First-principles data

Calculations on monoclinic RuCuAl4 [P21/m, No. 11] (under uniaxial strain of +3% in the [001] direction, other dimensions fixed) with GGA-PBEsol yield an avg. NN distance rNN of 2.500 Å, a minimum first-shell distance around Al of 2.496 Å and a first-shell Al bond distance (max.) of 3.139 Å.
Calculations on hexagonal WSe2 (tungsten diselenide) [P63/mmc, No. 194] (using the WS2 cell parameters) with rVV10 yield a bulk modulus K of 114 GPa. Experimentally, unstrained WSe2 (P63/mmc) has a bulk modulus of 72 GPa.
Calculations on cubic perovskite lead metastannate with GGA-PBE yield a Poisson's ratio (Voigt–Reuss–Hill average) of 0.269, an isotropic aggregate VP of 5.338 km s⁻¹, a transverse acoustic velocity vT in polycrystalline form of 3.003 km s⁻¹ and a ΘD (elastic) of 412.2 K.
Calculations on trigonal Bi2SbTe3 [P3m1, No. 156] (under biaxial strain of -2% in the (0001) plane) with PBE+D3(BJ) (remark: doubtful: the gap is so narrow that the bands may be crossed or inverted) yield a computed Eg of 0.11 eV.